DFT results

r2SCAN predicts that tetragonal V₂MoAu [P4/mmm] (fixed Ti₂MoAu cell) has a density of states within about 0.2 eV of the Fermi energy of 1.179 states/eV per atom, an avg. Fermi velocity vF of 2.502 10⁵ m/s, a directionally averaged bare plasma frequency of 4.127 eV, an unscreened plasma energy in the basal plane of 4.119 eV, a Drude plasma frequency for light polarized along c of 4.143 eV and a ⟨ρλ⟩ (orientational average) of 8.947 10⁻¹⁶ Ω m².

r²SCAN+rVV10 gives tetragonal Fe₅NiGa₂ [I4/mmm] (-3% (100) biaxial strain) a density of states within about 0.2 eV of the Fermi energy of 0.502 states/eV per atom, a spin polarization around the Fermi energy of -62.80 %, a maximum spin magnetic moment on a single atom of 2.632 Bohr magnetons, a ΔE vs. the undeformed cell of 27.71 meV per atom and a direction-averaged in-plane stress σip (positive for tension) of -13.13 GPa.